First-principles data

Compound; Symmetry; Case; Theory; Result
InAlSb2; P-4m2; -2.25% biaxial strain in the (001) plane; PET-OMAD-S (machine-learned potential); "E_strain 6.258 meV/atom; mean in-plane stress σ_∥ (positive = tensile) -1.427 GPa"
orthorhombic Ga₂AlSb₃; Imm2; -; PBE0@PBE; calculated lowest direct bandgap 1.702 eV
trigonal HfZr₂N₃; P3̄m1; -; SevenNet-0 (machine-learned potential); formation energy per atom -1.7 eV/atom
CsIn; Fd-3m; -; optB88-vdW; mean Fermi velocity ⟨v_F⟩ 3.291 10⁵ m/s